Computed values

Compound	Space group	Case	Functional	Result
monoclinic ZnSnO<sub>3</sub>	C2/m	N-on-O substitution (next to 2 Sn and 1 Zn), 8.33% N doping	DFT (PBEsol)	total spin magnetic moment of the cell 1 μ_B; largest atomic spin magnetic moment 0.529 μ_B
monoclinic Ni<sub>3</sub>Sn<sub>2</sub>Sb<sub>2</sub> (001) surface	C2/m	film thickness 15.1 Å	DFT-LDA	mean nearest-neighbour distance 2.508 Å; height difference between the highest and lowest nuclei in the film 13.26 Å; shortest interatomic distance 2.394 Å
SnO	-	In substituting for Sn in a sheet, 12.5% In	DFT (PBE)	E<sub>vac</sub> − E<sub>F</sub> 4.59 eV
trigonal AlBNSb	P3m1	neutral Al-site vacancy, periodic cell with 36 atoms	r2SCAN meta-GGA	mean outward relaxation of the nearest neighbours around the defect 0.420 Å; displacement d<sub>max</sub> of the most displaced host atom 0.420 Å